| Compound | Symmetry | System | Theory | Remark | Result | experiment |
|---|---|---|---|---|---|---|
| CaY₂O₄ | Pnma, No. 62 | - | HSE06 | - | atomic volume 13.8 Å³/atom | - |
| tetraindium triselenide (In₄Se₃) | Pnnm, No. 58 | - | HSE06 | - | theoretical E_g^dir 0.62 eV; bandgap calculated with spin–orbit coupling (SOC) 0.59 eV | band gap = 0.65 eV, band gap = 0.64 eV (orthorhombic, direct) |
| MgGa2GeN4 | Pmn21 | - | r2SCAN | - | shear modulus G 102 GPa; Young's modulus E 257 GPa | - |
| Y2MgGa2 | P4/mbm | - | PBEsol | - | shear modulus G 41 GPa; Young's modulus E 102 GPa | - |
| NaAlH4 | I41/a | - | r2SCAN | - | formation energy from the elements -0.21 eV/atom | formation enthalpy = -115.5 kJ/mol (298 K) |
| AgAlSeS | Cc, No. 9 | - | r2SCAN | - | atomic volume 22.8 Å³/atom | - |
| Y₂N(011̄2) surface | P3̄m1, No. 164 | - | r2SCAN+rVV10 | - | E_surf 1.23 J m-2 | - |
| Pb₅Ti₅O₁₄ | P1, No. 1 | - | r2SCAN's bands fitted to HSE06's (with spin-orbit coupling) | - | E_CBM − E_VBM of the bands used (HSE06+SOC) 1.42 eV | - |
| iron vanadate (FeVO₄) | Cmcm, No. 63 | double counting: following, bands: pbesol, kelvin: 600, wavelength: 633 | PBEsol+DMFT at 600 K with no U on the anions | - | paramagnetic-phase gap from DMFT optics 2.2 eV; DMFT reflectance at 633 nm 18 %; absorption coefficient at a wavelength of 633 nm from dynamical mean-field theory 0.0 per μm; DMFT absorption onset (α = 5 μm⁻¹) in the insulating state 2.5 eV; DMFT solar absorptance of an insulating film 200 nm thick 20 % | FeVO4 (P-1): optical gap = 2.1 eV |
| K₂ZrGe₂O₇ | C2/c, No. 15 | - | r2SCAN | - | total magnetic moment per atom 0.00 μB per atom | - |
| LiMg₂Ag₂(010) surface | Cmcm, No. 63 | - | r2SCAN | - | work function 3.19 eV | - |
| KAu₄Ga₄ | P4₂/nmc, No. 137 | - | r2SCAN+rVV10 | - | total magnetic moment per atom 0.00 μB per atom | - |
| RhCd₂Pb | Fm3̄m, No. 225 | - | Meep, on r2SCAN | - | extinction ratio of the wire-grid polariser at a wavelength of 193 nm 7.3 dB; wire-grid transmission for the passed polarisation at 193 nm 27 % | - |
| CaLa₂CoO₆ | P2₁/c, No. 14 | temperature: 300 | Boltzmann equation in PET-OMat, on a structure that the potential relaxed and DFT didn't | without scattering by spins | direction-averaged lattice thermal conductivity at room temperature from the phonon BTE with a machine-learning interatomic potential 2.63 W/(m·K); largest eigenvalue of the κ_l tensor at room temperature (MLIP + BTE) 2.93 W/(m·K); Boltzmann-transport lattice thermal conductivity κ_l along the poorest-conducting direction at room temperature from a machine-learned force field 2.45 W/(m·K); κ_L,max/κ_L,min at room temperature (MLIP, BTE) 1.20; κ_L,avg (300 K, isotopically pure, BTE, MLIP) 2.63 W/(m·K); κ_ph(300 K) along a from Boltzmann transport with a machine-learned force field 2.91 W/(m·K) | - |
| Ba₃In₄O₉(011̄2) surface | R32, No. 155 | - | r2SCAN+rVV10 | - | E_vac − E_VBM 4.35 eV | - |
| Y3ZrN4 | Cmmm | - | r2SCAN, with independent particles | - | film k at 248 nm 0.77; film n at 248 nm 2.43 | - |
| LaPt2B | P6222 | (11-20) surface | r2SCAN | - | work function 3.20 eV | - |
| Zr2CuSb3 | P-4m2 | wavelength: 830, thickness: 10 | r2SCAN+rVV10, for the best-conducting or the mean polarisation | above a zero of ε1 at 1.25 eV that is too damped to count | energy of the first plasmon for the polarisation of highest conductivity or averaged over polarisations 16.94 eV | - |
| Ag2CdGeS4 | Pmn21 | temperature: 600, bands: hse06, carriers: electrons, doping: 19 | strained cells' stresses (r2SCAN) | - | longitudinal elastic constant c_l (input to AMSET) 80 GPa | - |
| Cs₂ZnSnTe₄ | I4̄2m, No. 121 | - | HSE06 | - | theoretical energy band gap 1.71 eV | - |
| La₇Rh₅ | C2/m, No. 12 | - | a learned potential, harmonic, on a structure that the potential relaxed and DFT didn't | - | wavenumber of the lowest-lying q = 0 optical phonon computed with an ML potential (negative for an unstable mode) 26 cm⁻¹; highest Γ-point phonon frequency without LO-TO splitting (machine-learning potential) 148 cm⁻¹; lowest phonon frequency at cell-doubling wavevectors from a machine-learning potential (negative if imaginary) 17 cm⁻¹; frequency of the most unstable phonon mode with a machine-learned interatomic potential (negative, or 0 if all modes are stable) 0 cm⁻¹; highest phonon frequency from a machine-learned interatomic potential 154 cm⁻¹; average phonon frequency from a machine-learning interatomic potential 91 cm⁻¹ | - |
| YPd | Cmcm, No. 63 | - | r2SCAN | - | formation energy from the elements -0.92 eV/atom | YPd (phase not stated): formation enthalpy = -190 kJ/mol (298 K, high temperature calorimetry) |
| Mg₂NbN₃ | C2/c, No. 15 | - | HSE06 | - | theoretical E_g^dir 3.09 eV; bandgap calculated with spin–orbit coupling (SOC) 2.38 eV; ρ 4.17 g cm⁻³; energy above the lowest-energy combination of other phases -131 meV/atom | - |
| Y₂GaGe₂ | Immm, No. 71 | - | optB86b-vdW | - | atomic volume 21.3 Å³/atom | - |
| ScIr₂Si₂ | I4/mmm, No. 139 | - | r2SCAN | - | ρ 10.33 g cm⁻³; energy above the lowest-energy combination of other phases -4 meV/atom; cohesive energy 6.58 eV/atom; DOS at the Fermi level 0.38 per eV per atom | - |
| HfCuAu | P4/nmm, No. 129 | - | r2SCAN | - | largest site-resolved magnetic moment 0.09 μ_B; volume magnetization μ_0M 0.05 T; magnitude of the spin polarisation P at the Fermi energy 19 %; magnetic energy difference ΔE = E_other − E_FM (lowest-energy other order) 5 meV per magnetic atom | - |
| alpha-LuAlB₄ | - | - | r2SCAN, from the Fermi surface | - | average Drude plasma frequency 4.09 eV | - |
| BaHg₂Bi | Pnma, No. 62 | - | r2SCAN | - | atomic volume 33.3 Å³/atom | - |
| Cd₃BeS₄ | I4̄2m, No. 121 | - | r2SCAN | - | ρ 4.47 g cm⁻³; energy above the lowest-energy combination of other phases 31 meV/atom; cohesive energy 3.23 eV/atom | - |
| IrHgIn₃ | Pm3̄m, No. 221 | - | Ziman's formula (on r2SCAN's electron-phonon coupling, with PBEsol's spin-orbit correction) | - | r2SCAN phonon-limited temperature coefficient of resistivity α at room temperature with any correction for spin-orbit coupling 0.341 % per K | - |
| NdTa₃O₉ | P2₁/m, No. 11 | - | r2SCAN+rVV10 | - | formation energy from the elements -3.34 eV/atom | - |
| Y₆TeO₁₂ | R3̄, No. 148 | - | r2SCAN+rVV10 | - | ρ 5.54 g cm⁻³; energy above the lowest-energy combination of other phases -46 meV/atom; cohesive energy 6.75 eV/atom | - |